Simulation summary

tetragonal CuTiZr2 (P4/mmm) by PET-OMAD-S (machine-learned potential) => shear modulus (VRH average) 34.79 GPa, E_VRH 93.76 GPa, elastic stiffness constant C11 138.8 GPa, elastic stiffness constant C12 75.81 GPa, elastic stiffness constant C13 92.31 GPa, elastic stiffness constant C33 124.3 GPa
TaV2SiC4 (P3m1) by PET-OMAD-S (machine-learned potential) => shear modulus (VRH average) 75.76 GPa, E_VRH 202.6 GPa, elastic stiffness constant C11 333.1 GPa, elastic stiffness constant C12 150.0 GPa, elastic stiffness constant C13 139.2 GPa, elastic stiffness constant C33 338.8 GPa
orthorhombic Ge2N2O (Cmc21) by PBEsol => shear modulus (VRH average) 60.06 GPa, E_VRH 143.7 GPa, isotropic Poisson ratio (VRH) 0.196, polycrystalline P-wave velocity 5.921 km s⁻¹, polycrystalline shear wave velocity 3.640 km s⁻¹
rhombohedral Ge3S5Se (R3) by rVV10 => shear modulus (VRH average) 21.89 GPa, E_VRH 55.62 GPa, elastic stiffness constant C11 131.8 GPa, elastic stiffness constant C12 39.67 GPa, elastic stiffness constant C13 16.50 GPa